Computed values

1. gas-phase dissociative electron attachment e⁻ + TaCl4(OEt) → TaCl4⁻ + OEt: PBE0-D3(BJ)//ωB97X-D3(BJ) (remark: not checked against measurements; a ground state's spin is unsure; a structure keeps a stray imaginary mode) thermodynamic energy threshold E_thr at 0 K 2.15 eV
2. gas-phase ion-pair formation e⁻ + InMe2(CH2tBu) → InMe2⁻ + CH2tBu⁺ (rearranged) + e⁻: PBE0-D3(BJ)//ωB97X-D3(BJ) (remark: not checked against measurements) thermodynamic energy threshold E_thr at 0 K 7.75 eV
3. gas-phase dissociative ionization e⁻ + ZnCl2(PMe3) → ZnCl2⁺ + PMe3 + 2 e⁻: PBE0-D3(BJ)//ωB97X-D3(BJ) (remark: not checked against measurements) thermodynamic energy threshold E_thr at 0 K 12.57 eV
4. ion-pair production in the gas phase (e + LaH2(OH) → LaH(OH)⁺ + H⁻ + e): r2SCAN-D4//ωB97X-D3(BJ) (remark: not checked against measurements) thermodynamic energy threshold E_thr at 0 K 7.36 eV